{"formula": "Si", "sg": "P6₃/mmc, #194", "case": "Tl-on-Si substitutional defect at the (0001)-plane I3 (T2) SF, charge -1, relative to its site in the bulk", "xc": "HSE06 on r2SCAN geometries (VASP)", "remark": "not checked against measurements", "E_site at d = 1.2 Å from the fault center (hexagonal layer) [eV]": 0.015, "relative energy of the site with local cubic stacking at a distance of 2.0 Å from the middle of the fault [eV]": 0.076}
{"formula": "gas-phase dissociative ionization e⁻ + Mg(NH2)(NEtMe) → Mg(NEtMe)⁺ (rearranged) + NH2 + 2 e⁻", "xc": "CCSD(T)//ωB97X-D3(BJ)", "remark": "not checked against measurements", "0 K thermochemical limit for the reaction [eV]": 10.25}
{"formula": "GaP", "sg": "F-43m, #216", "case": "Be_Ga at the (110) APB, after sliding sideways from the ideal structure, charge -1", "xc": "PBEsol on rescaled r2SCAN geometries (VASP)", "remark": "not checked against measurements", "E_seg at the site nearest the fault plane, negative for binding [eV]": 0.262, "segregation energy at the lowest-energy site near the fault (negative = bound) [eV]": -0.008}
{"formula": "the reaction Rh(C2H5)F2* → Rh(C2H5)F* + F* on Al/Rh-terminated RhAl(110)", "xc": "rev-vdW-DF2", "Rh–F distance in the transition state, breaking bond [Å]": 2.21, "magnitude of the TS imaginary frequency with the slab atoms held fixed [cm⁻¹]": 65, "net charge on the adsorbate at the saddle point (Bader partitioning) [e]": -1.38, "ZPE difference between transition state and initial state [eV]": -0.05}